| crystal | symmetry | system | theory | mean distance to the nearest neighbour [Å] | distance between the film's outermost nuclei [Å] | shortest distance between two atoms [Å] |
|---|---|---|---|---|---|---|
| MgZr4Cu | P4/mmm | (101) surface, 12.1 Å film | r2SCAN meta-GGA | 2.939 | 11.10 | 2.777 |